DFT results

Re(0001) with 1.0×10¹⁴ cm⁻² F adsorbed on the terrace, etch step *ReF2 + *F → ReF3(g) (the Re is an adatom, and takes F from the terrace), A = 1.05 nm² per surface cell | RPBE//r2SCAN+rVV10 (remark: not checked against measurements; the open-shell product is less sure) | ΔE_rxn including desorption of the products: 3.62 eV | desorption energy (E_des) of the gas-phase product: 3.67 eV
wurtzite Al0.75Sc0.25N with Si on 2.08% of the cation sites and C on 2.08% of the anion sites, zero stress, single Al35Sc12SiCN47 SQS, monodomain state | HSE (remark: not checked against measurements) | piezoelectric stress constant e33: 2.34 C/m² | piezoelectric stress constant e31: -0.73 C/m² | piezoelectric stress constant e15: -0.26 C/m² | e31,f: -1.97 C/m²
gas-phase dissociation Se(vinyl)Cl → SeCl + C2H3 | ωB97M-V//ωB97X-D3(BJ) (remark: not checked against measurements) | energy required to break the bond at T = 0 K: 3.00 eV
Ru(0001) with 4.0×10¹⁴ cm⁻² F adsorbed on the terrace, etch step *RuF + *F → RuF2(g) (the Ru is an adatom, and takes F from the terrace), A = 1.01 nm² per surface cell | RPBE//r2SCAN+rVV10 (remark: not checked against measurements) | kinetic barrier: 0.54 eV | Ea,rev (from the adsorbed products): 0.21 eV